Computed values

MnFe3N4 in I-42m, neutral Fe-on-Mn antisite, 32-atom cell, from the pure elements; PET-OMat-S (machine-learned potential); formation energy 0.44 eV
ordered Hf0.5Ti0.5WAs2 in Cm; DFT-LDA (remark: doubtful: it includes the strain energy of another functional's geometry); formation energy from the elements -0.51 eV atom⁻¹
In2GaAs3 in Pm, S dopant on an As site (S_As) (site 3 of 6), on 1 of 12 sublattice sites; r2SCAN+SOC (remark: doubtful: it includes the strain energy of another functional's geometry); substitutional energy 0.00 eV
ordered In0.2Ga0.4Al0.4N in Imm2, neutral Ga vacancy (V_Ga), pure-element reservoirs, 30-atom supercell; GGA-PBEsol; formation energy 7.54 eV
YGa6 in P4/nbm, neutral native Ga interstitial (Ga_i), 28-atom supercell; HISS; DOS within ~0.4 eV of EF 0.191 states/eV per atom
MnPdTe4, (010) film, about 8 Å thick ({11-20} on the underlying hexagonal axes), with Cd for the outermost Mn; HSE12s; computed energy gap 0.00 eV
SrPb2O2Cl2 in C2/m, 2D form, 1L; rVV10; computed energy gap 2.89 eV
Ti4Al5 in I4/mmm; PBEsol+DMFT; largest screened d-shell local moment in the paramagnetic phase 0.198 μB; largest instantaneous d-electron local moment 1.663 μB; mass enhancement m*/m 1.184